ruthenium (Ru) (P63/mmc), Cd replacing Ru at the I_1 fault, (0001) plane, by DFT-r2SCAN → Bader charge of Cd (on the site nearest the fault plane) 0.25 e, distance from Cd to its nearest atom (on the site nearest the fault plane) 2.735 Å, Bader charge of Cd (far from the fault) 0.26 e, distance from Cd to its nearest atom (far from the fault) 2.713 Å, relaxation volume (far from the fault) 4.9 Å³
amorphous InGaZnO4 of low density (4.75 g/cm³), O atom (bonded to 1 Ga and 2 Zn; to 1 In, 1 Ga and 2 Zn without the defect; 3.21 Å from the defect) at interstitial H (charge -1; as a hydroxyl; nearest metals Zn at 2.6 Å, In at 2.8 Å, In at 2.8 Å, Zn at 2.9 Å and Zn at 3.1 Å) by HSE06 on r²SCAN geometries (remark: such values missed their lab check; a learned potential made the glass; it may ionize in a larger cell; metals trap two of the electrons, and in HSE06 such forms are almost never as stable as charge +1) → quadrupole coupling C_Q of ¹⁷O 5.05 MHz
aqueous conversion of [MgF(OH)(H2O)4] (distorted octahedral, singlet) to [MgF(OH)(H2O)2] (tetrahedral, singlet), liquid water as the balancing species by r²SCAN-D4/SMD//B3LYP-D4 with no outer waters (remark: not checked against measurements) → standard Gibbs energy change at 25 °C 4.5 kJ/mol
amorphous HfO2 with 6.7 OH/nm², reaction [C5H7O2]* + HfCp(NMe2)3 → NMe2* + [C5H7O2]Hf(C5H5)(NMe2)2* (HfCp(NMe2)3 = (cyclopentadienyl)tris(dimethylamido)hafnium) at a full inhibitor layer of acetylacetone (enol) (bound by Hacac + OH* → C5H7O2* + H2O; 3.3 per nm²), less one molecule per cell,, 1.19 nm² surface unit cell, gas-phase pressure of 10 Pa by transition-state theory on optB88-vdW//r²SCAN+rVV10 (remark: not checked against measurements; a higher saddle may lie on the way; from a constrained structure, not a true saddle; one patch of a glass that a learned potential made; other bonds change too; with estimated vibrations) → log10 of the net rate per site in s⁻¹, ignoring competing reactions (150 °C) -25.1, log10 of the net rate per site in s⁻¹, ignoring competing reactions (250 °C) -21.2, log10 of the net rate per site in s⁻¹, ignoring competing reactions (350 °C) -18.6
SrIn (Fdd2), r2SCAN structure, axes c < a < b by LAK + Boltzmann transport with a constant relaxation time (remark: the same calculation in r2SCAN missed its lab check on Hall coefficients for a constant mean free path; its Fermi surface is small, so slight doping could change this greatly; so anisotropic that a polycrystal's value can lie far from the mean) → ordinary weak-field Hall coefficient at 295 K (negative if electron-like) (field along a) -7.16 ×10⁻¹⁰ m³/C, ordinary weak-field Hall coefficient at 295 K (negative if electron-like) (field along b) 53.4 ×10⁻¹⁰ m³/C, ordinary weak-field Hall coefficient at 295 K (negative if electron-like) (field along c) -51.9 ×10⁻¹⁰ m³/C, ordinary weak-field Hall coefficient at 295 K (negative if electron-like) (averaged over directions) -1.89 ×10⁻¹⁰ m³/C
the reaction Co(acac)2(g) + 2 SiH3Cl(g) → CoSi2(s) + 3 C2H2(g) + 4 CO(g) + 6 H2(g) + 2 HCl(g), acac: acetylacetonate by optB88-vdW//rev-vdW-DF2 (remark: this method missed its lab check, putting depositions too far uphill) → electronic reaction energy 12.96 eV, reaction free energy with each gas at 1 bar (200 °C) 3.47 eV, reaction free energy with each gas at 1 bar (300 °C) 1.80 eV, reaction free energy with each gas at 1 bar (400 °C) 0.12 eV
vanadium disilicide (VSi2) (P6222), (10-11) surface, outer planes as cut: Si/VSi/V/VSi at depths of 0.0/0.5/1.1/1.7 Å by optB88-vdW//rev-vdW-DF2 (remark: not checked against measurements) → work function 4.78 eV; vs experiment: VSi2 (P6222): work function 3.2 eV (298 K)
reaction SiC* → C* + Si* on Si-terminated tetragonal WSi2(112) by optB88-vdW//rev-vdW-DF2 (remark: the same calculation in rev-vdW-DF2 missed its lab check; the surface itself rearranges) → activation barrier from the adsorbed reactant 1.10 eV
loss of hydrogen to the surface, cyclo[C(CH2CH3)(SiH)CHCHCHCH]* → cyclo[C(CH2CH3)(Si)CHCHCHCH]* + H*, on Ru/Si-terminated CsCl-type RuSi(110) by harmonic transition-state theory on rev-vdW-DF2 (remark: this method missed its lab check on barriers) → log10 of the forward rate constant in s⁻¹ (200 °C) 7.9, log10 of the forward rate constant in s⁻¹ (300 °C) 8.9, log10 of the forward rate constant in s⁻¹ (400 °C) 9.6, log10 of the backward rate constant in s⁻¹ (300 °C, per site at unit coverages) 10.6
the reaction Rh(EtCp)(chd)(g) → Rh(s) + 35/4 C(s) + 17/4 CH4(g), chd: 1,3-cyclohexadiene by optB88-vdW//rev-vdW-DF2 (remark: this method missed its lab check, putting depositions too far uphill) → electronic reaction energy -5.29 eV, reaction free energy with each gas at 1 bar (200 °C) -7.44 eV, reaction free energy with each gas at 1 bar (300 °C) -7.83 eV, reaction free energy with each gas at 1 bar (400 °C) -8.21 eV
a-SiO2/ML-MoS2, Si atom (bonded to 4 O at 1.61 to 1.63 Å; 7.3 Å into the amorphous SiO2 from the interface) in a stack by r²SCAN ΔSCF on HSE06+D3(BJ) geometries (remark: atoms' shifts narrowly missed their lab check; one small model of the interface; the frozen core made Si's shifts 12% too large in test molecules) → core-level Si 2p binding-energy shift (relative to the mean line inside the amorphous SiO2) 0.09 eV
SiIN(CH3)2 adsorbed on Si-terminated C54-TiSi2(111) by rev-vdW-DF2 → shortest bond from adsorbate N to surface Si 2.06 Å, shortest bond from adsorbate Si to surface Ti 2.43 Å, shortest bond from adsorbate Si to surface Si 2.48 Å, C-N bond length within the adsorbate 1.48 Å, N-Si bond length within the adsorbate 1.87 Å, Si-I bond length within the adsorbate 2.50 Å
V_O with added N near the a-HfO2/a-In2O3 interface, 6.5 Å into the a-In2O3 from interface 1 by DFT-HSE06 (remark: one site in one model; a lower structure may be missing; includes a wider rearrangement of the stack; not checked against measurements) → binding energy (positive if bound) relative to a free N atom (Fermi level at the VBM of amorphous In2O3) 8.73 eV, binding energy (positive if bound) relative to a free N atom (Fermi level at mid-gap of amorphous In2O3) 6.69 eV, binding energy (positive if bound) relative to a free N atom (Fermi level at the CBM of amorphous In2O3) 4.65 eV
porous OSG (SiCOH) with CH3/Si = 2/3 (Si27C18O45H54 cell), one Ne atom, at the bottleneck of one simulation cell, centered 2.72 Å from the nearest atom of the unperturbed glass, shortest guest–host contact Ne···H 2.74 Å by PBE0-D3(BJ) on r²SCAN+rVV10 geometries (remark: not checked against measurements; the glass is a bond-switching model; the top is approximate, as no saddle converged) → barrier to permeation (highest point of the easiest path through the glass, relative to the free gas) -0.03 eV, barrier to diffusion (highest point of the easiest path through the glass, relative to the lowest site) 0.02 eV
SiCl3 adsorbed on Ni-terminated δ-Ni2Si(100) (axes b < a < c) by r²SCAN+rVV10//rev-vdW-DF2 (remark: the same calculation in rev-vdW-DF2 missed its lab check) → formation energy (against HCl(g), SiH4(g) and H2(g)) -4.23 eV
pyridine adsorbed on GaN(0001), with OH on three in four of the top Ga atoms and H2O on the rest, coverage 0.95 × 10¹⁴ cm⁻², molecular state by ωB97M-V//r²SCAN+rVV10 (remark: not checked against measurements; the slab has an unscreened polarization field; the surface is metastable, as it has a lower form) → adsorption energy (negative if bound) -0.67 eV
substitutional nitrogen impurity (N_O) in amorphous In-Ga-Zn-O of composition In:Ga:Zn = 1:1:4, on a host O site, original nearest neighbours Zn (1.90 Å), Zn (1.91 Å) and In (2.07 Å) by HSE06 (relaxed in HSE06) (remark: a learned potential made the glass; not checked against measurements, and a related check on crystals missed; the RPA puts such levels lower in energy; one site in one model; may include the glass's own relaxation; includes a lasting rearrangement of the glass) → transition level below conduction band (+1/-1) 1.00 eV
substitutional Pt at the Nb site 1.2 Å below the Si-terminated NbSi2(10-12) surface by BEEF-vdW on rescaled rev-vdW-DF2 geometries (remark: the same calculation in rev-vdW-DF2 missed its lab check on pure metals) → substitution energy (Pt taken from solid Pt, Nb returned to solid Nb) 0.20 eV, segregation energy (from the like site 4.1 Å deep, negative if this site is favored) -1.36 eV
diamond cubic silicon (Fd-3m), Ge_Si by DD-RSH-CAM → only stable charge 0.00 e
reaction W(CF3)Cl5(g) + e⁻ → WCl5(g) + CF3⁺(g) + 2e⁻ by PBE0-D3(BJ)//ωB97X-D3(BJ) (remark: not checked against measurements) → thermochemical threshold energy at 0 K 9.87 eV
Gd-doped polar orthorhombic Hf0.5Zr0.5O2 (Pca2₁) with Gd on 6.25% of cation sites and charge-compensating vacancies on 1.56% of O sites, (001)-oriented film at -2% biaxial strain, single Hf15Zr15Gd2O63 special quasirandom structure by r²SCAN+rVV10 → density 8.429 g/cm³, effective polar phonon frequency 317 cm-1
isolated neutral As–Rb atom pair, lowest electronic state found, head-on collision, vs. center-of-mass energy by scalar-relativistic LDA (remark: not checked against measurements) → distance of closest approach (at 1000 eV) 0.614 Å, distance of closest approach (at 3000 eV) 0.4299 Å
Sb_3/W2N(001), tetragonal β-Mo2N prototype, unterminated, no reaction with the surface by RPBE (remark: the same calculation in r2SCAN+rVV10 missed its lab check; the surface is metastable, as it has a lower form) → energy of the heaped or upright form less the flat-lying form 2.67 eV
ZrO2 with an amorphous structure, one Ar atom, most stable location in one simulation box, center-to-nearest-atom distance in undisturbed glass: 2.24 Å, shortest contact: Ar···O 2.59 Å by r²SCAN on r²SCAN+rVV10 geometries (remark: not checked against measurements; a learned potential made the glass) → solution energy (from the free gas, negative if bound) 1.49 eV